Formula  Symmetry  System  Method  Lowest optical phonon at the zone centre (negative if imaginary) [cm⁻¹]
LaCl3  P63/m  on the lattice of LaBr3  PET-MAD-S 1.6 (machine-learned potential)  58.26
ordered FeGa1.5Al1.5  P2/m  -  PET-OMat-S (machine-learned potential)  72.89
ordered Ga0.5Al0.5P  P-4m2  -  DFT (r2SCAN)  130.0
CdZn3O4  Cm  -  DFT (PBE)  63.77
Cd5ZnS5Se  P31m  -  Stillinger-Weber (force field)  93.72
InGaZnO4  R3m  -  PET-OMat-S (machine-learned potential)  85.97
LiBe2Ge2  P4/nmm  -  PET-OMAD-S (machine-learned potential)  70.23
SnTiS2Se2  P3m1  -0.5% biaxial strain in the (0001) plane  rVV10  25.23
MgSiP2O8  Amm2  -  MACE-MPA-0+D3(BJ) (machine-learned potential)  119.1
cubic barium metatitanate  Pm-3m  -4.5% biaxial strain in the (001) plane  DFT (PBEsol)  -295.1
ordered In0.5Al0.5P0.75Sb0.25  Pm  -  DFT (PBEsol)  18.82
In6N5P  P3m1  -  GFN1-xTB (tight binding)  27.72
CuAu-ordered InGaP2  P-4m2  -0.75% uniaxial strain along [110]  PET-OMat-S (machine-learned potential)  76.44
SiGe7  P3m1  -4.5% uniaxial strain along [0001]  PET-OMAD-S (machine-learned potential)  50.28
PbFCl-type zirconium oxide sulfide  -  -3% uniaxial strain along [110]  DFT (PBE)  159.8
AcH2 (actinium dihydride)  Fm-3m  -2.25% uniaxial strain along [111]  DFT (PBEsol)  820.2